- SiO2 on 3C-SiC(001), O atom (bonded to 2 Si at 1.61 Å with an angle of 139°; 5.4 Å into the amorphous SiO2 from the interface) in a stack: HSE06 ΔSCF (remark: atoms' shifts narrowly missed their lab check; one small model of the interface) O 1s XPS peak shift towards higher binding energy from the average position inside the amorphous SiO2 -0.16 eV
- amorphous Ga-Zn-O with Ga:Zn = 1:2, O atom (neighbours Zn at 1.89 Å (which has 2 O), Zn at 1.92 Å (4 O), Zn at 1.95 Å (4 O); 2.8 Å from the defect) at an O vacancy (charge 0; the missing O was bonded to 4 Zn; nearest metals Zn at 1.4 Å, Zn at 1.4 Å, Zn at 1.7 Å, Zn at 3.1 Å and Zn at 3.4 Å): HSE06 ΔSCF on r2SCAN geometries (remark: not checked against measurements; a learned potential made the glass) ΔE_B(O 1s) with respect to the pristine-film O average -0.95 eV
- bare Cu(111), O atom (bonded to H and P; one of 2 alike) of intact adsorbed BuPO3H2, coverage 0.67 per nm²: RPBE ΔSCF on r2SCAN+rVV10 geometries (remark: not checked against measurements) core-level O 1s binding-energy shift (relative to O bonded to H and P in gaseous BuPO3H2, after adding the adsorbate-free surface's work function) -1.73 eV
- In-Ga-Zn oxide (amorphous, 10:1:1 metal atomic ratio), random atom, in the absence of defects: LAK ΔSCF on r2SCAN geometries (remark: not checked against measurements; a learned potential made the glass) average O 1s binding energy shift of 56 sites with respect to the O average in the defect-free film 0.03 eV, lowest O 1s core-level shift among 56 sites, relative to the mean O 1s binding energy of the defect-free film -0.85 eV, highest O 1s core-level shift among 56 sites, relative to the mean O 1s binding energy of the defect-free film 1.25 eV, 1-standard-deviation spread of the O 1s XPS chemical shift over 56 sites 0.38 eV, average O 1s binding energy of the 5 sites bonded to 2 In and 1 Ga minus the average for O in the defect-free film 0.25 eV, average O 1s binding energy of the 3 sites bonded to 2 In and 1 Zn minus the average for O in the defect-free film -0.28 eV
- hydroxylated hexagonal La2O3(0001), with 10.0 OH per nm², surface O atom (bonded to H and 3 La; donating an H bond to F; 0.2 Å below the adsorbate-free surface's top heavy atom) beside reacted ClF3 (split into ClF2 (on La) and F (on La)), coverage 0.83 per nm²: PBEsol ΔSCF on r2SCAN+rVV10 geometries (remark: its lab check passed, but had no case like this; one of several forms of this termination; the surface is metastable, as it has a lower form; the substrate's O line converged slowly; other products may be lower; a little less sure, as it converged slowly) O 1s BE shift from the substrate signal 1.60 eV
- amorphous In-Ga-O with In:Ga = 3:1, O atom (neighbours In at 2.17 Å (which has 5 O), In at 2.27 Å (5 O), In at 2.28 Å (6 O), In at 2.39 Å (5 O); 2.44 Å from the defect) at interstitial H (charge -1; as H on metal; nearest metals In at 1.8 Å, In at 2.1 Å, In at 2.8 Å, In at 2.9 Å and In at 3.5 Å): LAK ΔSCF on r2SCAN geometries (remark: not checked against measurements; a learned potential made the glass; usually not the lowest form at this charge; without the cell's charged background, about 0.2 eV higher per unit of positive charge) ΔE_B(O 1s) with respect to the pristine-film O average -0.36 eV
- ZrO2 on Al2O3 (both amorphous), O atom (bonded to 3 Zr at 2.02 to 2.28 Å; 4.1 Å from the defect's centre; 5.0 Å into the amorphous ZrO2 from the other interface) at interstitial H (charge -1; 5.2 Å into the amorphous ZrO2 from the interface) in a stack: r2SCAN ΔSCF on HSE06 geometries (remark: atoms' shifts narrowly missed their lab check; one small model of the interface; includes a wider rearrangement of the stack) O 1s binding energy shift with respect to the same atom without the defect -0.32 eV
- reduced-density amorphous InGaZnO4 (ρ = 5.24 g cm⁻³), O atom (neighbours Ga at 1.84 Å (which has 4 O), Zn at 1.99 Å (4 O), In at 2.11 Å (5 O), In at 2.61 Å (4 O); 3.28 Å from the defect) at an O vacancy with one H 2.6 Å away (charge -1; as H on metal; the missing O was bonded to 2 In and 2 Zn; the metals nearest to the vacant site are In at 1.6 Å, In at 2.0 Å, Zn at 2.2 Å, Zn at 2.3 Å and Ga at 3.4 Å): LAK ΔSCF on r2SCAN geometries (remark: not checked against measurements; a learned potential made the glass; metals trap two of the electrons, and in HSE06 such forms are almost never as stable as charge +1; without the cell's charged background, about 0.2 eV higher per unit of positive charge) ΔE_B(O 1s) with respect to the pristine-film O average -0.47 eV
- amorphous In-Ga-O with In:Ga = 1:5, O atom (neighbours Ga at 1.87 Å (which has 5 O), Ga at 1.94 Å (5 O), In at 2.08 Å (5 O)), defect-free, melt-quenched sample 6: r2SCAN ΔSCF (remark: not checked against measurements; a learned potential made the glass) ΔE_B(O 1s) with respect to the pristine-film O average -0.54 eV
- amorphous Ga-Zn oxide (Ga:Zn = 1:5), O atom (neighbours Zn at 1.87 Å (which has 3 O), Zn at 1.89 Å (4 O), Zn at 1.89 Å (4 O), Zn at 2.20 Å (5 O); 3.66 Å from the defect) at an O vacancy (charge +2; the missing O was bonded to 4 Zn; nearest metals Zn at 2.3 Å, Zn at 2.4 Å, Zn at 2.6 Å, Zn at 3.3 Å and Zn at 3.4 Å): r2SCAN ΔSCF (remark: not checked against measurements; a learned potential made the glass; without the cell's charged background, about 0.2 eV higher per unit of positive charge) ΔE_B(O 1s) with respect to the pristine-film O average 0.59 eV
- cubic indium phosphide in F-43m, Si_In–O_P complex, charge +2, atom: O with 1 Si at 1.63 Å and 1 In at 2.26 Å, part of the defect: PBEsol ΔSCF on r2SCAN geometries (remark: such values missed their lab check; one k-point can split like atoms by about 0.3 eV) O 1s core-level shift with respect to O_P in the +1 charge state 0.16 eV
- amorphous Ga-Zn-O with Ga:Zn = 2:1, O atom (neighbours Ga at 1.81 Å (which has 4 O), Ga at 1.84 Å (5 O), Zn at 2.06 Å (4 O)), defect-free, melt-quenched sample 8: LAK ΔSCF on r2SCAN geometries (remark: not checked against measurements; a learned potential made the glass) ΔE_B(O 1s) with respect to the pristine-film O average -0.09 eV
- amorphous In-Zn-O with In:Zn = 1:2, O atom (neighbours Zn at 1.97 Å (which has 4 O), Zn at 1.99 Å (4 O), Zn at 2.09 Å (4 O), In at 2.16 Å (5 O)), defect-free, melt-quenched sample 4: HSE06 ΔSCF on r2SCAN geometries (remark: not checked against measurements; a learned potential made the glass) ΔE_B(O 1s) with respect to the pristine-film O average 0.15 eV
- In-Ga-Zn oxide (amorphous, 2:3:1 metal atomic ratio), O atom (neighbours Ga at 1.79 Å (which has 4 O), In at 2.08 Å (5 O), In at 2.11 Å (6 O)), defect-free, melt-quenched sample 8: r2SCAN ΔSCF (remark: not checked against measurements; a learned potential made the glass) ΔE_B(O 1s) with respect to the pristine-film O average -0.02 eV
- amorphous In-Ga-O with In:Ga = 1:2, O atom (neighbours Ga at 1.87 Å (which has 4 O), Ga at 1.89 Å (4 O), Ga at 1.93 Å (4 O); 1.67 Å from the defect) at an O vacancy (charge +2; the missing O was bonded to 1 In and 2 Ga; nearest metals Ga at 2.0 Å, Ga at 2.1 Å, In at 2.2 Å, Ga at 3.3 Å and Ga at 3.5 Å): HSE06 ΔSCF on r2SCAN geometries (remark: not checked against measurements; a learned potential made the glass; without the cell's charged background, about 0.2 eV higher per unit of positive charge) ΔE_B(O 1s) with respect to the pristine-film O average 1.14 eV
- amorphous Ga-Zn oxide (Ga:Zn = 1:1), O atom (neighbours Ga at 1.91 Å (which has 4 O), Zn at 2.01 Å (5 O), Zn at 2.03 Å (4 O), Zn at 2.09 Å (4 O); 3.14 Å from the defect) at an O vacancy holding two H (charge 0; as two H on metals; the missing O was bonded to 2 Ga and 1 Zn; nearest metals Ga at 1.7 Å, Ga at 2.9 Å, Ga at 3.1 Å, Zn at 3.6 Å and Ga at 3.7 Å): r2SCAN ΔSCF (remark: not checked against measurements; a learned potential made the glass; includes a lasting rearrangement of the glass) ΔE_B(O 1s) with respect to the pristine-film O average 0.54 eV
- amorphous In-Ga-O with In:Ga = 2:1, O atom (of a hydroxyl; neighbours Ga at 2.09 Å (which has 6 O), In at 2.14 Å (4 O), In at 2.26 Å (6 O); H at 0.990 Å; 0.99 Å from the defect) at two interstitial H from a split H2 (charge 0; as one H on metal and a hydroxyl; the metals nearest to either H are In at 1.8 Å, Ga at 2.6 Å, In at 2.7 Å, In at 2.7 Å and In at 2.8 Å): HSE06 ΔSCF on r2SCAN geometries (remark: a learned potential made the glass) ΔE_B(O 1s) with respect to the pristine-film O average 1.81 eV
- amorphous In-Ga-Zn oxide (In:Ga:Zn = 3:2:1), O atom (neighbours Ga at 1.85 Å (which has 4 O), In at 2.19 Å (6 O), In at 2.22 Å (4 O); 3.24 Å from the defect) at an O vacancy (charge 0; the missing O was bonded to 3 In and 1 Zn; nearest metals In at 1.9 Å, Zn at 1.9 Å, In at 2.1 Å, In at 3.2 Å and Zn at 3.5 Å): r2SCAN ΔSCF (remark: not checked against measurements; a learned potential made the glass; it may ionize in a larger cell) ΔE_B(O 1s) with respect to the pristine-film O average -0.64 eV
- HfO2/Si(001) interface, O atom (bonded to 1 Si at 1.64 Å and 2 Hf at 2.26 to 2.39 Å; 3.0 Å from the defect's centre; 1.4 Å into the amorphous HfO2 from the interface) at an O vacancy with added F (charge +1; 0.5 Å into the amorphous HfO2 from the interface) in a stack: HSE06 ΔSCF (remark: atoms' shifts narrowly missed their lab check; one small model of the interface) O 1s binding energy shift with respect to the same atom without the defect 0.36 eV
- a-HfO2 with OH coverage of 6.7 nm⁻², O atom (bonded to S, and to Hf of the surface) of intact adsorbed SO2, at a coverage of 0.84/nm²: PBEsol ΔSCF on r2SCAN+rVV10 geometries (remark: not checked against measurements; one small patch, and a learned potential made the glass) O 1s binding energy shift relative to O bonded to S in gas-phase SO2 -4.20 eV
- HfO2 (monoclinic, (001) orientation) on SiO2 (amorphous), O atom (bonded to 2 Si at 1.60 to 1.61 Å with an angle of 138°; 5.3 Å from the defect's centre; 4.5 Å into the amorphous SiO2 from the interface) at an O vacancy (charge 0; 2.0 Å into the amorphous SiO2 from the interface) in a stack: HSE06 ΔSCF (remark: atoms' shifts narrowly missed their lab check; one small model of the interface; includes this model's interface dipole) O 1s core-level shift relative to the mean binding energy inside the defect-free monoclinic HfO2 1.36 eV
- HfO2/SiO2 dielectric stack on the (001) surface of Si0.75Ge0.25 constrained in plane to the Si lattice constant, O atom (bonded to 2 Si at 1.61 to 1.63 Å with an angle of 143°; 4.8 Å from the defect's centre; 1.1 Å into the amorphous SiO2 from the Si0.75Ge0.25/SiO2 interface at the channel's upper face) at a Si vacancy with added 3 H (charge 0; spin moment 1 μB; 2.9 Å into the Si0.75Ge0.25 from the Si0.75Ge0.25/SiO2 interface at the channel's upper face) in a stack: r2SCAN ΔSCF on HSE06 geometries (remark: atoms' shifts narrowly missed their lab check; one small model of the interface; the alloy is an ordered stand-in; the mean of any spin-split line) O 1s core-level shift (CLS) referenced to the mean binding energy within the a-SiO2 on the channel's upper side in the absence of the defect -0.50 eV
- In-Ga-Zn oxide (amorphous, 2:1:1 metal atomic ratio), O atom (neighbours Ga at 1.88 Å (which has 4 O), Ga at 2.01 Å (4 O), Zn at 2.07 Å (4 O), In at 2.24 Å (5 O); 2.52 Å from the defect) at an O vacancy (charge +2; the missing O was bonded to 2 Ga and 1 Zn; nearest metals Ga at 1.8 Å, Zn at 1.9 Å, Ga at 2.7 Å, Ga at 2.7 Å and Ga at 3.4 Å): HSE06 ΔSCF on r2SCAN geometries (remark: not checked against measurements; a learned potential made the glass; without the cell's charged background, about 0.2 eV higher per unit of positive charge) ΔE_B(O 1s) with respect to the pristine-film O average 1.12 eV
- α-quartz silica in P3_221, V_O–Hf_Si complex, charge +2, atom: O with 3 Si at 1.77 to 1.84 Å, 1.8 Å from the defect: HSE06 ΔSCF on r2SCAN geometries (remark: such values missed their lab check; an unsure alignment) E_B(O 1s) − E_B(O 1s, perfect crystal) 3.45 eV